Computed values

Within SevenNet-0 (machine-learned potential), the (11-20) surface of ferroelectric LiNbO3 [R3c] (7.7 Å film) is found to have an E_surf of 0.95 J m⁻².